DFT results

hydroxylated α-cristobalite SiO2(101) (single silanols, 4.9 OH/nm²), band of the O-H stretch of weakly hydrogen-bonded OH bonded to Si (the higher in wavenumber of 2 such; 2 modes per cell) at the reacting site before the step O-H* + SiH2I2 → O-SiH2I* + HI, 1.6 nm² surface cell / r2SCAN+rVV10 (remark: such values missed their lab check in r2SCAN+rVV10) / intensity-weighted centroid of the harmonic frequencies: 3773 cm^-1 / ν̃_harm with H replaced by ²H: 2747 cm^-1
2H-WS2 (space group P6_3/mmc), H_i-Mo_W, 2H polytype, at the measured lattice, charge +1, Cs symmetry, local vibrational mode: the 2nd highest of 5 / RPBE / harmonic vibrational frequency: 1576 cm^-1